Computed values

| compound | symmetry | system | theory | remark | initial-state Si 2p core-level shift (CLS) in binding energy vs. pristine bulk, mean over 2 atoms 2.8 Å from the defect centre [eV] | initial-state Si 2p core-level binding energy shift relative to the pristine crystal for an atom 2.9 Å from the defect center [eV] | initial-state Si 2p core-level shift (CLS) in binding energy vs. pristine bulk, mean over 2 atoms 3.2 Å from the defect centre [eV] | initial-state Si 2p core-level binding energy shift relative to the pristine crystal for an atom 3.3 Å from the defect center [eV] | initial-state Si 2p core-level shift (CLS) in binding energy vs. pristine bulk, mean over 3 atoms 4.0 Å from the defect centre [eV] | initial-state ΔEB(Si 2p) w.r.t. perfect crystal (avg. of 2 atoms at r = 4.1 Å from defect center, lower-valued of 2 site types at this r) [eV] |
|---|---|---|---|---|---|---|---|---|---|---|
| diamond cubic Si | Fd-3m, #227 | Au–Sn complex (Au_Si–Sn_Si), charge -1 | r²SCAN | such values missed their lab check; one k-point can split like atoms by about 0.3 eV; the frozen core may make Si's shifts 10 to 20% too large | -0.68 | -0.88 | -0.21 | -0.30 | -0.43 | -0.42 |